Simulation summary

| formula | symmetry | theory | result |
|---|---|---|---|
| Ba2ZnO2ClBr | I4mm, no. 107 | DFT (PBEsol) | harmonic average of the effective mass of holes over crystal directions 0.744 m0; arithmetic mean of the Voigt and Reuss shear moduli 24.39 GPa; Hill Young's modulus EH 62.17 GPa; single-crystal elastic constant C11 97.62 GPa; single-crystal elastic constant C12 70.59 GPa |
| PbVAsO6 | P312 | DD-RSH-CAM | calculated band gap 2.15 eV |
| ordered Hf0.5Zr0.5ZnCuAl | P-4m2, no. 115 | PET-OMAD-S (machine-learned potential) | single-crystal elastic constant C44 51.69 GPa; Voigt-Reuss-Hill Poisson ratio ν_VRH 0.379; longitudinal sound speed in the polycrystalline material 4.467 km/s; polycrystalline transverse sound velocity 1.971 km/s; Debye temperature from elastic wave velocities 266.9 K |
| Mg3Zn3S2Te4 | Cm, no. 8 | PBEsol+U | mean atomic volume 26.7 Å³ per atom |